{"formula": "TiN(100) with one Ti at 2.2 Å depth replaced by Ga", "xc": "RPBE on rescaled rev-vdW-DF2 geometries", "remark": "the same calculation in rev-vdW-DF2 missed its lab check on pure metals", "substitution energy (Ga taken from gaseous GaH3 minus 3/2 H2, Ti returned to solid Ti) [eV]": 3.22, "segregation energy (from the like site 4.2 Å deep, negative if this site is favored) [eV]": 0.12}